Calculated properties

With HSE06 + one-dimensional multiphonon theory, we obtain for Al on Hf's site next to a vacancy of O in monoclinic HfO2 (space group P21/c) (on the O site with 4 Hf neighbours at a mean 2.20 Å, net spin 1 μB at charge 0 and 0 μB at charge -1, in a metastable form at charge 0) (remark: such values missed their lab check badly, and real capture can be far faster) a direct multiphonon capture cross-section at 300 K (electron capture at charge 0) of 1.6e-16 cm², a direct multiphonon capture cross-section at 150 K (electron capture at charge 0) of 1.2e-16 cm², a direct multiphonon capture cross-section at 450 K (electron capture at charge 0) of 2.1e-16 cm², a direct multiphonon capture coefficient at 300 K (electron capture at charge 0) of 1.5e-09 cm³/s and an activation energy of the capture cross-section near 300 K (electron capture at charge 0) of 0.02 eV. With ωB97X-D3(BJ), we obtain for gaseous MoO2(NH2)(iPr-amd) (name: amido(N,N'-diisopropylacetamidinato)dioxomolybdenum) a Mo-O distance (center to ligand) of 1.678 Å, a shortest Mo-N distance (center to ligand) of 1.953 Å, a longest Mo-N distance (center to ligand) of 2.176 Å, a smallest N-Mo-N angle of 60 degrees, a largest N-Mo-N angle of 150 degrees and a smallest N-Mo-O angle of 92 degrees. Calculations on Rh(hfac)(CO)2 adsorbed on Rh(211) precovered with 5.6 O per nm² (1.78 nm² cell, hfac: hexafluoroacetylacetonate) with rev-vdW-DF2 yield a longest C-F bond length within the adsorbate of 1.36 Å. Calculations on an O atom (bonded to 1 O at 1.45 Å and 2 Zn at 2.15 to 2.17 Å; bonded to the added O; 5.4 Å into the amorphous InGaZnO4 from the interface) at interstitial O (charge 0; 5.3 Å into the amorphous InGaZnO4 from the interface) in a stack of bilayer of a-Al2O3 on top of a-InGaZnO4 with PBEsol ΔSCF on HSE06 geometries (remark: atoms' shifts narrowly missed their lab check; one small model of the interface; includes a wider rearrangement of the stack) yield a core-level O 1s binding-energy shift (relative to the same atom without the defect) of 1.44 eV, an initial-state part of the O 1s shift (relative to the same atom without the defect) of 1.14 eV and a final-state (screening) part of the O 1s shift (relative to the same atom without the defect) of 0.30 eV.